DFT results

RbLi4Cu3F12 [Im-3] / DFT-r2SCAN / volume: 10.7 Å³/atom
Rb3PuF7 [Cm] / DFT-r2SCAN / volume: 21.3 Å³/atom
Tl4SbBr7 [C2/m] / r²SCAN+rVV10 / volume: 35.2 Å³/atom
Sn5F12 [P21/c] / DFT-r2SCAN / volume: 16.7 Å³/atom
Y3PdAg2In3 [P-62m] / DFT-r2SCAN / volume: 22.7 Å³/atom
Ca2AlNbO6 [C2/m] / DFT-r2SCAN / volume: 11.1 Å³/atom
KAgTeI6 [P312] / r²SCAN+rVV10 / volume: 42.0 Å³/atom
TiMnB [P-62m] / DFT-r2SCAN / volume: 10.8 Å³/atom
Zr4CuAl2 [I4mm] / DFT-r2SCAN / volume: 19.2 Å³/atom
SrCu4Ag8 [I4/mmm] / DFT-r2SCAN / volume: 17.0 Å³/atom
MnHf8Te6 [Pmmn] / r²SCAN+rVV10 / volume: 24.8 Å³/atom
Li2Al2SeS3 [C2] / DFT-r2SCAN / volume: 20.6 Å³/atom